Calculated properties

| Crystal | Space group | System | Method | Remark | Result |
|---|---|---|---|---|---|
| clean AlSb(110) | - | reaction AsH3(g) → AsH2* + H* (dissociative adsorption; AsH2 goes to the Al atom and H to the Sb atom) at two bonded surface atoms (bare Al and bare Sb), 1.61 nm² cell | r²SCAN+rVV10 | - | Bader atomic charge Q(Sb) of the reacting atom in the transition-state structure -1.07 e; Bader atomic charge Q(Al) of the reacting atom in the transition-state structure 1.85 e; Bader atomic charge Q(As) of the reacting atom in the transition-state structure 0.17 e; Bader atomic charge Q(H) of the reacting atom in the transition-state structure -0.46 e |
| initially bare Co(0001), after adsorbing 19.0 Cl per nm² | - | reaction HCl(g) → Cl(surface) + 1/2 H2(g), 0.63 nm² cell | RPBE//r²SCAN+rVV10 | r2SCAN+rVV10 missed its lab check; a lower structure may exist; a rebuilt layer, which a real surface needn't reach; its electronic state is in doubt | cumulative average reaction energy up to this coverage, starting from zero -0.07 eV |
| Ti | P6₃/mmc, No. 194 | Ca replacing Ti at the I2 fault, (0001) plane, | DFT-r2SCAN | not checked against measurements; this method probably overstates the magnetism | segregation energy at the site closest to the fault plane (negative = bound) -0.194 eV |
| elementary step CH₃CH(CH₃)OH* → CH₃CH(CH₃)O* + H* on Ru(0001) precovered with 1.9 cyclopentadienyl groups per nm² | - | supercell area of 1.59 nm² | RPBE//rev-vdW-DF2 | any barrier to entering the layer is left out | ETS relative to the gas-phase reactant 0.97 eV |
| wurtzite ZnO | P6₃mc, No. 186 | Sn–Mg defect pair (Sn_Zn–Mg_Zn), charge +1, spin 1/2, about Cs symmetry, nucleus: Zn with 4 O at 1.94 to 2.04 Å, 3.31 Å from the atom with the most spin, mean of 2 alike | r²SCAN on HSE06 geometries | probably depends on the cell's size; the isotropic part lacks core polarization | isotropic hyperfine coupling constant of ⁶⁷Zn 17.9 MHz; Zn-67 anisotropic HFCC A_dip (A∥ = A_iso + 2A_dip) 0.20 MHz |
| H-passivated Si(100)-2×1 surface made up of H–Si–Si–H dimers | - | band of the twist of CH2 bonded to two C (mixed with the rock of CH3 bonded to C; one mode per cell) at the reacting site after the step Si-H* + Ru(EtCp)(dmpd) → Si-Ru(EtCp)* + Hdmpd (dmpd = 2,4-dimethylpentadienyl), 1.2 nm² surface cell | rev-vdW-DF2 | not checked against measurements; the product may have lower forms | infrared intensity I⊥ (per cell, field perpendicular to the surface plane) 2.1 km/mol |
| CHCC adsorbed on Hf/N-terminated HfN(100) | - | - | rev-vdW-DF2 | - | net atoms-in-molecules (AIM) charge of the adsorbate -1.59 e; adsorbate-induced work function change, one adsorbate per 1.03 nm² 0.78 eV; largest harmonic frequency of the adsorbed species 2965 cm⁻¹ |
| amorphous indium-gallium oxide (1:5 In:Ga) | - | O atom (bonded to 3 Ga; 3.39 Å from the defect) at interstitial H (charge -1; as a hydroxyl; nearest metals Ga at 2.5 Å, Ga at 2.5 Å, Ga at 2.6 Å, Ga at 2.6 Å and Ga at 3.0 Å) | DFT-r2SCAN | not checked against measurements; a learned potential made the glass; metals trap two of the electrons, and in HSE06 such forms are almost never as stable as charge +1; without the cell's charged background, about 0.2 eV higher per unit of positive charge; with the core hole its sign may differ | initial-state O 1s core-level binding energy shift relative to the O average in the defect-free film -0.18 eV; O 1s binding energy shift in the initial-state approximation, relative to the same atom without the defect 0.07 eV |